Simulation summary

## (0001)-oriented LaF3 surface, reaction La(OCH3)3* → La vacancy + La(OCH3)3(g) at a top La atom (originally bonded to 9 F), 1.33 nm² surface cell
rev-vdW-DF2//r²SCAN+rVV10 results
remark: not checked against measurements
energy cost of releasing the etch product from the surface into the gas phase: 5.63 eV

## β-ZrF4(100), reaction ZrBr3* + F* → Zr vacancy + ZrFBr3(g) at a top Zr atom (originally bonded to 6 F), 1.54 nm² cell
ωB97M-V//r²SCAN+rVV10 results
remark: not checked against measurements; a state may be metastable
energy cost of releasing the etch product from the surface into the gas phase: 2.89 eV

## amorphous HfF4, reaction Hf(PMe3)2* + 4 F* → Hf vacancy + HfF4(PMe3)2(g) at a top Hf atom (originally bonded to 6 F), 1.39 nm² surface cell
RPBE//r²SCAN+rVV10 results
remark: not checked against measurements; a state may be metastable; one site of one small amorphous model
energy cost of releasing the etch product from the surface into the gas phase: -0.24 eV

## fluorine-passivated α-Al2O3(0001) with 10.2 fluorine atoms per nm², reaction Al(C2H5)3* → Al vacancy + Al(C2H5)3(g) at a top Al atom (originally bonded to 3 F and 3 O), with surface reconstruction, 1.37 nm² surface cell
RPBE//r²SCAN+rVV10 results
remark: not checked against measurements; a state may be metastable; the starting site has a lower form; the surface has many rebuilt forms, and lower ones may exist
energy cost of releasing the etch product from the surface into the gas phase: 1.04 eV

## chlorinated monoclinic HfO2(-111), with 9.2 Cl per nm², reaction Hf(HCOO)* + 3 Cl* → Hf vacancy + HfCl3(HCOO)(g) at a top Hf atom (originally bonded to 4 O and 3 Cl), 1.31 nm² cell
rev-vdW-DF2//r²SCAN+rVV10 results
remark: not checked against measurements; a state may be metastable; includes the strain of a crowded layer; may include a rearrangement of the surface
energy cost of releasing the etch product from the surface into the gas phase: 1.90 eV

## ScF3(100) at its fivefold site, reaction Sc(HCOO)* + 2 F* → Sc vacancy + ScF2(HCOO)(g) at a top Sc atom (originally bonded to 5 F), 1.62 nm² cell
rev-vdW-DF2//r²SCAN+rVV10 results
remark: not checked against measurements; the vacancy's form may be peculiar to r2SCAN+rVV10
energy cost of releasing the etch product from the surface into the gas phase: 5.35 eV

## amorphous AlF3, reaction Al(acac)3* → Al vacancy + Al(acac)3(g) at a top Al atom (originally bonded to 5 F), 1.39 nm² surface cell
RPBE//r²SCAN+rVV10 results
remark: not checked against measurements; a state may be metastable; crowded by its periodic images; one site of one small amorphous model
energy cost of releasing the etch product from the surface into the gas phase: -0.17 eV

## bare (010) face of beta-phase Ga2O3, reaction GaCl3(PMe3)* + 3 H* (on O) → Ga vacancy holding 3 H + GaCl3(PMe3)(g) at a top Ga atom (originally bonded to 3 O), 1.37 nm² surface cell
RPBE//r²SCAN+rVV10 results
remark: not checked against measurements; a state may be metastable; the surface is metastable, as it has a lower form
energy cost of releasing the etch product from the surface into the gas phase: 0.85 eV

## F-covered bixbyite In2O3(111) with 3.4 F atoms per nm², reaction In(CH3)2* + F* → In vacancy + InF(CH3)2(g) at a top In atom (originally bonded to 3 O and 3 F), 1.78 nm² surface cell
r²SCAN+rVV10 results
remark: not checked against measurements; a state may be metastable
energy cost of releasing the etch product from the surface into the gas phase: 2.53 eV

## β-ZrF4(-111), reaction Zr(CO)* + 4 F* → Zr vacancy + ZrF4(CO)(g) at a top Zr atom (originally bonded to 6 F), 1.80 nm² cell
rev-vdW-DF2//r²SCAN+rVV10 results
remark: not checked against measurements
energy cost of releasing the etch product from the surface into the gas phase: 1.92 eV

## (110)-oriented ZnF2 surface, reaction Zn(Me2amd)* + F* → Zn vacancy + ZnF(Me2amd)(g) (Me2amd = N,N'-dimethylacetamidinate) at a top Zn atom (originally bonded to 5 F), 1.65 nm² surface cell
RPBE//r²SCAN+rVV10 results
remark: not checked against measurements
energy cost of releasing the etch product from the surface into the gas phase: 1.09 eV

## NiCl2(10-14) with one added NiCl2 unit, reaction Ni(NH3)* + 2 Cl* → NiCl2(NH3)(g) at the added Ni atom (originally bonded to 4 Cl), 1.44 nm² surface cell
ωB97M-V//r²SCAN+rVV10 results
remark: not checked against measurements
energy cost of releasing the etch product from the surface into the gas phase: 1.95 eV

## amorphous AlOF, reaction AlCl* + 2 F* → Al vacancy + AlF2Cl(g) at a top Al atom (originally bonded to 4 F and 2 O), with surface reconstruction, 1.39 nm² surface cell
RPBE//r²SCAN+rVV10 results
remark: not checked against measurements; one site of one small amorphous model
energy cost of releasing the etch product from the surface into the gas phase: 2.80 eV

## (111)-oriented CaF2 surface, reaction CaBr* + F* → Ca vacancy + CaFBr(g) at a top Ca atom (originally bonded to 7 F), 1.52 nm² surface cell
rev-vdW-DF2//r²SCAN+rVV10 results
remark: not checked against measurements
energy cost of releasing the etch product from the surface into the gas phase: 5.81 eV

## fluorinated wurtzite ZnO(10-10), with 11.9 F per nm², reaction Zn(NH3)* + 2 F* → Zn vacancy + ZnF2(NH3)(g) at a top Zn atom (originally bonded to 4 F and 1 O), 1.34 nm² cell
HSE06-D3(BJ)//r²SCAN+rVV10 results
remark: not checked against measurements; the surface is metastable, as it has a lower form
energy cost of releasing the etch product from the surface into the gas phase: 2.69 eV

## F-covered bixbyite Y2O3(111) with 3.1 F atoms per nm², reaction Y(acac)3* → Y vacancy + Y(acac)3(g) at a top Y atom (originally bonded to 3 O and 3 F), 1.94 nm² surface cell
r²SCAN+rVV10 results
remark: not checked against measurements; a state may be metastable
energy cost of releasing the etch product from the surface into the gas phase: 6.28 eV

## (001)-oriented SnF4 surface, reaction Sn(PMe3)* + 4 F* → Sn vacancy + SnF4(PMe3)(g) at a top Sn atom (originally bonded to 6 F), 1.65 nm² surface cell
rev-vdW-DF2//r²SCAN+rVV10 results
remark: not checked against measurements; a state may be metastable
energy cost of releasing the etch product from the surface into the gas phase: 4.43 eV